Computed values

At the WC level, IrIn (#221) shows a density of states within about 0.2 eV of the Fermi level of 0.620 states/eV per atom and a mean Fermi velocity of 3.113 10⁵ m/s.
According to rSCAN, In3P2As (Pmm2) has a theoretical band gap of 0.6 eV.